monoclinic Cu₃In₂AlO₆ in C2/m was studied in DFT (PBEsol), where its effective mass of electrons equals 0.54 m_0.
Within vdW-DF3-opt2, tetragonal MgAg₂SnS₄ in I-4 is found to have an effective mass of electrons of 0.14 m_0.
RbLiCdTe2 in I-4m2 was studied in r2SCAN meta-GGA, where its effective mass of electrons equals 0.19 m_0.
Within WC, cubic Ca₃PBr₃ in Pm-3m is found to have an effective mass of electrons of 0.41 m_0.
Within OFR2, tetragonal Al₂Se₂Te in I4₁md is found to have an effective mass of electrons of 0.42 m_0.
Within r2SCAN meta-GGA, monoclinic Cu₂Al₂Te₃Se in C2 is found to have an effective mass of electrons of 0.17 m_0.
Within PBEsol+SOC, rhombohedral ScInN₂ in R3m is found to have an effective mass of electrons of 0.19 m_0.
Within rev-vdW-DF2, tetragonal Li₂Bi₂O₂SSe in P4mm is found to have an effective mass of electrons of 0.27 m_0.
Within MGGAC, Sn2PbSiO8 in C2/m is found to have an effective mass of electrons of 0.25 m_0.
tetragonal Pb₂AlTaO₆ in P4/mmm was studied in r2SCAN meta-GGA (remark: doubtful), where its effective mass of electrons equals 0.44 m_0.
Within DFT (PBEsol), trigonal Hg₃Zn₃S₄Se₂ in P3m1 (remark: doubtful: the gap is so narrow that the bands may be inverted) is found to have an effective mass of electrons of 0.04 m_0.
ZrGe2S5Te in Cm was studied in HSE06 hybrid DFT, where its effective mass of electrons equals 0.45 m_0.
monoclinic Pb₂Zn₂S₃Te in Pm was studied in r²SCAN+rVV10, where its effective mass of electrons equals 0.46 m_0.
Within r2SCAN meta-GGA, rhombohedral ScInAl₂N₄ in R-3m is found to have an effective mass of electrons of 0.53 m_0.
Within r²SCAN+SOC, tetragonal Tl₂PtBr₄Cl₂ in I4/mmm is found to have an effective mass of electrons of 0.53 m_0.
MgSiO3 in R32 was studied in LMBJ, where its effective mass of electrons equals 0.44 m_0.